Calculated properties

| Compound | System | Method | Remark | Resonant phonon-scattering frequency [THz] |
|---|---|---|---|---|
| 4H-SiC | interstitial N (N_i), 4H polytype, neutral, 1 unpaired electron | PBEsol (partly with r2SCAN force constants) + T-matrix | not checked against measurements; leaves out scattering by the defect's spin or reorientation; from a small supercell, whose images affect the defect strongly | 5.2 |